Task: estimate the r2SCAN result for Ni5Ge3 (C2/c).
Answer: magnetization M 0.0 μB per atom

Q: What does r2SCAN give for indium aluminum telluride (InAlTe3) (Cc)?
A: The magnetization M is 0.0 μB per atom.

Q: What does PBE0 give for lutetium titanium tantalum oxide (LuTiTaO6) (P21/c)?
A: The magnetization M is 0.0 μB per atom.

Task: estimate the r2SCAN result for lithium bismuth oxide (Li3BiO4) (Pnma).
Answer: magnetization M 0.0 μB per atom

Q: What does r2SCAN give for lutetium ruthenium phosphide (LuRu6P4) (P-6m2)?
A: The magnetization M is 0.0 μB per atom.

Task: estimate the r2SCAN result for lanthanum scandium telluride (LaSc4Te6) (Cmcm).
Answer: magnetization M 0.0 μB per atom

Q: What does r²SCAN+rVV10 give for silver zinc aluminum sulfide (AgZn2AlS4) (I-42m)?
A: The magnetization M is 0.0 μB per atom.

Task: estimate the r2SCAN result for Bi4O4Se3 (Cm).
Answer: magnetization M 0.0 μB per atom